## TlAg3Mg8Ga4Se16 [Imm2]
HSEsol results
E_f: -0.96 eV per atom

## U2AlC [P6_3/mmc]
r²SCAN results
calculated VBM–CBM gap: 0.00 eV